Simulation summary

formula & system & theory & remark & result \\
\hline
Al(NEt2)3 adsorbed on α-cristobalite SiO2(101) with 4.9 single silanols per nm² & coverage 0.61 per nm², intact & rev-vdW-DF2//r2SCAN+rVV10 & the same calculation in r2SCAN+rVV10 missed its lab check; counts from the monomer, though the vapour can be largely dimers; at best metastable, as a reacted form is lower in r2SCAN+rVV10 & adsorbate binding energy E_b (more negative = stronger binding) -1.33 eV \\
CH3F(ads) on a-HfO2, OH site density 6.7 /nm² & coverage 0.84 per nm², intact & HSE06-D3//r2SCAN+rVV10 & not checked against measurements; one small patch, and a learned potential made the glass & adsorbate binding energy E_b (more negative = stronger binding) -0.55 eV \\
HfCp2Cl2 adsorbed on β-Si3N4(0001) with 6.0 NH2 and 6.0 NH per nm² & coverage 0.67 per nm², intact & ωB97M-V//r2SCAN+rVV10 & not checked against measurements & adsorbate binding energy E_b (more negative = stronger binding) -0.86 eV \\
AsH3 adsorbed on Cl-terminated Si(100)-(2×1) with one Cl per dimer atom & coverage 0.85 per nm², intact & RPBE-D3//r2SCAN+rVV10 & not checked against measurements & adsorbate binding energy E_b (more negative = stronger binding) -0.15 eV \\
NMe3 adsorbed on bare Rh(111) & coverage 1.01 per nm², intact & r2SCAN+rVV10 & this method missed its lab check & adsorbate binding energy E_b (more negative = stronger binding) -1.59 eV \\
MoOCl4* on O-precovered Mo(110), 10.7 O nm⁻² & 1.12 nm² cell & optB88-vdW//rev-vdW-DF2 & the same calculation in rev-vdW-DF2 missed its lab check on clean surfaces; the layer rearranges into a higher form than its reference, and a lower one may exist; a pose with a barely broken bond is lower; an adsorbed state may be short-lived; it may split as it lands; the layer has a lower arrangement that the search missed & adsorption energy ΔE_ads (exothermic negative) -2.93 eV; coverage-induced change in adsorption energy from the clean surface (positive if weaker) 3.06 eV \\
adsorbed Si2H6 on Si-terminated C54-TiSi2(111) & - & rev-vdW-DF2 & this method missed its lab check; some starts fell apart, so it may be short-lived & adsorption energy ΔE_ads (exothermic negative) -0.58 eV; E_f (vs. SiH4(g), H2(g)) -0.47 eV \\
SiH3Cl adsorbed on the Si-terminated CoSi2(111) surface precovered with 16.1 Si atoms/nm² & 1.12 nm² cell & rev-vdW-DF2 & this method missed its lab check on clean surfaces & adsorption energy ΔE_ads (exothermic negative) -0.27 eV; coverage-induced change in adsorption energy from the clean surface (positive if weaker) 0.02 eV \\
NiCp2 adsorbed on bare Ru(0001) & coverage 0.99 per nm², intact & rev-vdW-DF2 & the same calculation in r2SCAN+rVV10 missed its lab check; partly dissociated, with a bond stretched by over 18% & adsorbate binding energy E_b (more negative = stronger binding) -3.85 eV \\
SiH(NMe2)3 adsorbed on hydroxylated monoclinic ZrO2(-111), with 4.5 bridging OH per nm² & coverage 0.75 per nm², intact & r2SCAN+rVV10 & not checked against measurements; a bond of the surface opens & adsorbate binding energy E_b (more negative = stronger binding) -1.33 eV \\
W(CO)6 adsorbate on a fluorinated α-Al2O3(0001) slab, 15.3 bridging F atoms/nm² & coverage 0.73 per nm², intact & HSE06-D3//r2SCAN+rVV10 & not checked against measurements & adsorbate binding energy E_b (more negative = stronger binding) -0.49 eV \\
AlCl3 adsorbed on TiN(111), with a full layer of F in the places of the next N & coverage 1.08 per nm², intact & vdW-DF2 & not checked against measurements; an idealized termination; counts from the monomer, though the vapour can be largely dimers; at best metastable, as a reacted form is lower in r2SCAN+rVV10 & adsorbate binding energy E_b (more negative = stronger binding) -0.62 eV \\
Si3H8 on (110)-oriented tetragonal MoSi2 with a mixed Mo/Si terminating layer & - & rev-vdW-DF2 & this method missed its lab check; an adsorbate has partly split & adsorption energy ΔE_ads (exothermic negative) -3.24 eV; E_f (vs. SiH4(g), H2(g)) -3.08 eV \\
Ni(CO)4 adsorbed on the Al/Ni-terminated (110) surface of NiAl precovered with Al at 12.8 nm⁻² & 0.94 nm² cell & RPBE//rev-vdW-DF2 & the same calculation in rev-vdW-DF2 missed its lab check on clean surfaces; the surface itself rearranges; an adsorbed state may be short-lived & adsorption energy ΔE_ads (exothermic negative) 0.61 eV \\
MoCl3 adsorbed on the (110) facet of Mo3Si with Si as the terminating layer & - & optB88-vdW//rev-vdW-DF2 & the same calculation in rev-vdW-DF2 missed its lab check & adsorption energy ΔE_ads (exothermic negative) -4.09 eV; formation energy with Mo(s), HCl(g) and H2(g) as reference states -3.30 eV \\
adsorbed SiH(CH3)3 on Ir(111) & - & r2SCAN+rVV10//rev-vdW-DF2 & the same calculation in rev-vdW-DF2 missed its lab check & adsorption energy ΔE_ads (exothermic negative) -0.56 eV; energy of formation from CH4(g), SiH4(g) and H2(g) 0.17 eV \\